Task: estimate the r2SCAN+rVV10 result for a neutral Al vacancy defect (site 1 of 3) in hexagonal WAl5 (space group P6322, #182) (48-atom supercell).
Answer: density of states within about 0.4 eV of the Fermi level 0.204 states/eV per atom